Sb4SeS3I4 [Pm] was studied in HSE (remark: doubtful: it includes the strain energy of another functional's geometry), where its energy relative to the composition-weighted average of SbSeI and SbSI in their Pnma forms equals 1.682 meV atom⁻¹.